Simulation summary

formula  symmetry  functional  stiffness matrix element C33 [GPa]  stiffness matrix element C44 [GPa]  free-carrier plasma energy averaged over all directions [eV]  bare in-plane plasma frequency ωp,ab [eV]  Drude plasma energy ħω_p along the c axis [eV]  direction-averaged resistivity scaling figure of merit (ρ0λ) [10⁻¹⁶ Ω m²]
Cu2Pt3W  P4/mmm  DFT (PBEsol)  291.8  132.9  5.483  5.884  4.577  9.165